harmonic transition-state theory on rev-vdW-DF2 run on bond-breaking step that turns adsorbed IrH(PF₃)₂ into adsorbed Ir(PF₃)₂ plus hydrogen adatom on Al/Ir-terminated IrAl(110) (remark: this method missed its lab check on barriers) finished: log10(k1/s⁻¹), forward step, T = 200 °C = 12.6, log10(k1/s⁻¹), forward step, T = 300 °C = 12.7, log10(k1/s⁻¹), forward step, T = 400 °C = 12.7, log10 of the reverse rate constant in s⁻¹ at 300 °C, per site at unit coverages = 9.3
harmonic transition-state theory on rev-vdW-DF2 run on reaction Ru(PhEt)(chd)* + O* → Ru(PhEt)* + cyclo[CH(O)CH2CH2CHCHCH]* on Ru(0001), PhEt: ethylbenzene, chd: 1,3-cyclohexadiene (remark: this method missed its lab check on barriers; the path may rise further; only an estimate, as no saddle converged) finished: log10 of the forward rate coefficient in s⁻¹ per surface site at 200 °C, for unit coverages of the reactants = 1.4, log10 of the forward rate coefficient in s⁻¹ per surface site at 300 °C, for unit coverages of the reactants = 3.4, log10 of the forward rate coefficient in s⁻¹ per surface site at 400 °C, for unit coverages of the reactants = 4.7, log10 of the reverse rate constant in s⁻¹ at 300 °C, per site at unit coverages = -8.1
harmonic transition-state theory on r2SCAN+rVV10//rev-vdW-DF2 run on CH₂CHCHCH₂* dissociation to CH₂CHCCH₂* + H* at the (211) surface of rhodium (remark: the same calculation in rev-vdW-DF2 missed its lab check on barriers; the slab's lower magnetic state isn't used) finished: log10(k1/s⁻¹), forward step, T = 200 °C = 3.3, log10(k1/s⁻¹), forward step, T = 300 °C = 4.9, log10(k1/s⁻¹), forward step, T = 400 °C = 6.1, log10 of the reverse rate constant in s⁻¹ at 300 °C, per site at unit coverages = 7.9, log10 of the reactive sticking coefficient at 300 °C = 0.0
harmonic transition-state theory on rev-vdW-DF2 run on BH₂F* dissociation to BH₂* + F* at the (321) surface of molybdenum (remark: this method missed its lab check on barriers) finished: log10(k1/s⁻¹), forward step, T = 200 °C = 10.3, log10(k1/s⁻¹), forward step, T = 300 °C = 10.7, log10(k1/s⁻¹), forward step, T = 400 °C = 11.0, log10 of the reverse rate constant in s⁻¹ at 300 °C, per site at unit coverages = -0.4, log10 of the reactive sticking coefficient at 300 °C = 0.0
harmonic transition-state theory on r2SCAN+rVV10//rev-vdW-DF2 run on the reaction Zn(C2H5)Cl* → Zn(C2H5)* + Cl* on Ir(111) (remark: the same calculation in rev-vdW-DF2 missed its lab check on barriers; a bond is so stretched that an adsorbate may be little more than its pieces) finished: log10(k1/s⁻¹), forward step, T = 200 °C = 11.8, log10(k1/s⁻¹), forward step, T = 300 °C = 11.9, log10(k1/s⁻¹), forward step, T = 400 °C = 12.0
harmonic transition-state theory on optB88-vdW//rev-vdW-DF2 run on chlorine transfer from adsorbed SiCl₂OH to the Si-terminated (101̄1) surface of hexagonal MoSi₂ to form adsorbed SiClOH (remark: the same calculation in rev-vdW-DF2 missed its lab check on barriers) finished: log10(k1/s⁻¹), forward step, T = 200 °C = 8.6, log10(k1/s⁻¹), forward step, T = 300 °C = 9.4, log10(k1/s⁻¹), forward step, T = 400 °C = 9.9, log10 of the reverse rate constant in s⁻¹ at 300 °C, per site at unit coverages = 7.1
harmonic transition-state theory on rev-vdW-DF2 run on the reaction Ti(cyclo[CCHCHCHCH])* → Ti* + cyclo[CCHCHCHCH]* on Si-terminated C54-TiSi2(111) precovered with 2.2 Ti(Cp) per nm², 1.82 nm² cell (remark: this method missed its lab check on clean surfaces' barriers; only an estimate, as no saddle converged) finished: log10(k1/s⁻¹), forward step, T = 200 °C = -7.9, log10(k1/s⁻¹), forward step, T = 300 °C = -4.1, log10(k1/s⁻¹), forward step, T = 400 °C = -1.5
harmonic transition-state theory on optB88-vdW//rev-vdW-DF2 run on the reaction Al(N(CH3)2)(EtCp)* → Al(N(CH3)2)* + (EtCp)* on Al/Ni-terminated NiAl(110) (remark: the same calculation in rev-vdW-DF2 missed its lab check on barriers; no saddle, as the path falls straight to the products) finished: log10(k1/s⁻¹), forward step, T = 200 °C = 0.3, log10(k1/s⁻¹), forward step, T = 300 °C = 2.6, log10(k1/s⁻¹), forward step, T = 400 °C = 4.2, log10 of the reverse rate constant in s⁻¹ at 300 °C, per site at unit coverages = 9.2
harmonic transition-state theory on RPBE//rev-vdW-DF2 run on reaction CoCp(CO)2* + O* → CoCp(CO)* + CO2* on Co(0001) (remark: only an estimate, as no saddle converged) finished: log10 of the forward rate coefficient in s⁻¹ per surface site at 200 °C, for unit coverages of the reactants = 6.5, log10 of the forward rate coefficient in s⁻¹ per surface site at 300 °C, for unit coverages of the reactants = 7.7, log10 of the forward rate coefficient in s⁻¹ per surface site at 400 °C, for unit coverages of the reactants = 8.6, log10 of the reverse rate constant in s⁻¹ at 300 °C, per site at unit coverages = 4.3
harmonic transition-state theory on r2SCAN+rVV10//rev-vdW-DF2 run on CH₂OH(a) → CH₂(a) + OH(a) on the nickel (111) surface (remark: the same calculation in rev-vdW-DF2 missed its lab check on barriers) finished: log10(k1/s⁻¹), forward step, T = 200 °C = 6.5, log10(k1/s⁻¹), forward step, T = 300 °C = 7.6, log10(k1/s⁻¹), forward step, T = 400 °C = 8.5, log10 of the reverse rate constant in s⁻¹ at 300 °C, per site at unit coverages = -1.5
harmonic transition-state theory on RPBE//rev-vdW-DF2 run on the reaction CHCHCCHCH* → CHCHC* + C2H2* on Si-terminated PtSi(011) (axes b < a < c) finished: log10(k1/s⁻¹), forward step, T = 200 °C = -14.9, log10(k1/s⁻¹), forward step, T = 300 °C = -9.9, log10(k1/s⁻¹), forward step, T = 400 °C = -6.3
harmonic transition-state theory on r2SCAN+rVV10//rev-vdW-DF2 run on WO(OH)* dissociation to WO₂* + H* at the (110) surface of tungsten (remark: the same calculation in rev-vdW-DF2 missed its lab check on barriers) finished: log10(k1/s⁻¹), forward step, T = 200 °C = 6.8, log10(k1/s⁻¹), forward step, T = 300 °C = 7.9, log10(k1/s⁻¹), forward step, T = 400 °C = 8.7, log10 of the reverse rate constant in s⁻¹ at 300 °C, per site at unit coverages = 0.1
harmonic transition-state theory on r2SCAN+rVV10//rev-vdW-DF2 run on reaction AlH(N(CH3)2)* → Al(N(CH3)2)* + H* on Al-terminated γ-TiAl(110) (remark: the same calculation in rev-vdW-DF2 missed its lab check on barriers; no saddle, as the path falls straight to the products; the slab's lower magnetic state isn't used) finished: log10(k1/s⁻¹), forward step, T = 200 °C = 8.8, log10(k1/s⁻¹), forward step, T = 300 °C = 9.3, log10(k1/s⁻¹), forward step, T = 400 °C = 9.7, log10 of the reverse rate constant in s⁻¹ at 300 °C, per site at unit coverages = 8.9
harmonic transition-state theory on r2SCAN+rVV10//rev-vdW-DF2 run on Ta(CH₃)₂(NH₂)Cl₂* → Ta(CH₃)(NH₂)Cl₂* + CH₃* on the N-terminated ε-TaN(101̄1) surface (remark: the same calculation in rev-vdW-DF2 missed its lab check on barriers) finished: log10(k1/s⁻¹), forward step, T = 200 °C = 9.4, log10(k1/s⁻¹), forward step, T = 300 °C = 10.1, log10(k1/s⁻¹), forward step, T = 400 °C = 10.6, log10 of the reverse rate constant in s⁻¹ at 300 °C, per site at unit coverages = -0.5